Simulation summary

Task: estimate the GFN1-xTB (tight binding) result for B1 silicon carbide.
Answer: energy per atom referenced to the P3m1 structure 162.7 meV/atom

Q: What does PET-MAD-S 1.6 (machine-learned potential) give for Be3GaPBi2 in P-6m2 (remark: without LO-TO splitting)?
A: The highest Γ-point phonon frequency is 592 cm-1.

Task: estimate the PBEsol result for ordered Mg0.6Cd0.4O in Immm (+3% biaxial strain in the (001) plane).
Answer: V/N 11.3 Å3/atom

Q: What does PBEsol give for Co2PtAl in Pmmm (-0.8% biaxial strain in the (100) plane)?
A: The magnetic moment is 0.61 μB per atom.